DFT results

[HSEsol] wurtzite ZnO in P63mc, hexagonal, Si atom occupying a Zn lattice site complexed with a Zn vacancy defect (SiZn–VZn), ground-state configuration in each charge state (remark: not checked against measurements): charge-state +2 relaxation volume, Fermi level pinned to the valence band edge = 2.9 Å^3, relaxation volume ΔV_rel of the +2 charge state, Fermi energy at the conduction band edge = 7.6 Å^3, biaxial strain coefficient of the formation energy ((001) plane, tensile strain positive) in charge state +2, Fermi energy at the valence-band maximum = -3 meV/%, strain sensitivity of the defect formation energy under [100] uniaxial tensile stress, signed minimum over orientations (q = +2, Fermi level at VBM) = -11 meV/%, max. dE_f/dε over orientations (uniaxial stress ∥ [100], tensile ε > 0, q = +2, EF = E_VBM) = 4 meV/%
[ωB97M-V//ωB97X-D3(BJ)] gas-phase reaction Ru(C2H5)Cp(CO)2 + SiH3OH → Ru(OSiH3)Cp(CO)2 + C2H6, second reactant: a molecular model of a lone silanol, in its smallest model; surface modeled: silica (remark: not checked against measurements): 298 K reaction enthalpy = -10.2 kJ mol⁻¹, ΔG of reaction at 100 °C and 1 bar = -4.5 kJ mol⁻¹, ΔG of reaction at 200 °C and 1 bar = -2.5 kJ mol⁻¹, ΔG of reaction at 300 °C and 1 bar = -0.3 kJ mol⁻¹, ΔG of reaction at 400 °C and 1 bar = 2.0 kJ mol⁻¹
[r2SCAN+rVV10] MoF6-adsorbed hydroxylated α-Al2O3 (0001) surface, 15.3 bridging OH groups/nm², molecular adsorption, coverage 0.73 nm⁻² (remark: not checked against measurements; a bond of the surface opens): adsorption energy E_ads (negative = exothermic) = -0.86 eV
[PBEsol on r2SCAN+rVV10 geometries] a vacancy of O at the 180° domain wall on (010) in polar orthorhombic (Pca21) HfO2, with the tetragonal pattern reversed and the polar layers in register, which is locally Pbca, charge 0, defect at (0.25, 0.75, 0.25) of the non-polar parent's cell, 3-fold O site, one defect per 106 Å² of wall, wall moving with oxygen crossing the cation plane (remark: not checked against measurements): barrier to the wall stepping through the defect in the more favorable direction = 1.250 eV, activation energy for the domain wall to step through the defect (harder direction) = 1.308 eV, largest overall uphill energy for the domain wall to get past the defect, easier of the two directions = 1.522 eV, overall migration barrier of the domain wall past the defect in the harder direction = 1.535 eV, intrinsic domain-wall motion barrier (no defect) for the same wall area = 1.488 eV
[r²SCAN] threefold-coordinated Ga atom with one dangling bond and three N neighbours, near the interface between SiO2 and the polar faces of GaN, 0.7 Å into the GaN from interface 1, the Ga face, (0001), of GaN against SiO2, total charge 0, reaction: Ga-H + H2O → Ga-OH + H2 (remark: one path at one site in one model; an end point may not be fully relaxed; not checked against measurements): EIS − [E(neutral passivated site) + E(H2O, gas)] = -1.80 eV
[scalar-relativistic PBE0] free pair of neutral nitrogen and phosphorus atoms, lowest-energy electronic solution found, vs. two non-interacting atoms (remark: not checked against measurements): two-body interaction energy at 0.35 Å separation = 751.6 eV, two-body interaction energy at 0.4 Å separation = 531.5 eV, two-body interaction energy at 0.45 Å separation = 386.2 eV, two-body interaction energy at 0.5 Å separation = 288.3 eV, two-body interaction energy at 0.6 Å separation = 172.7 eV, two-body interaction energy at 0.7 Å separation = 110.5 eV
[DD-PBE0 on HSE06 geometries] rutile SnO2 in P42/mnm, tetragonal, Mg atom occupying a Sn lattice site (MgSn), charge 0, spin 1, about C2v symmetry, nucleus: Mg with 6 O at 2.01 to 2.22 Å, part of the defect, 2.22 Å from the atom with the most spin: ²⁵Mg quadrupolar coupling constant CQ = 7.40 MHz, spin density integrated over the atom's Voronoi cell = -0.008 electrons
[r2SCAN+rVV10//rev-vdW-DF2] surface-bound AlI3 on aluminum-terminated Al3Ti(110) (remark: the same calculation in rev-vdW-DF2 missed its lab check; some starts fell apart, so it may be short-lived): E_ads (negative if bound) = -2.47 eV, formation energy relative to Al(s), HI(g) and H2(g) = -5.31 eV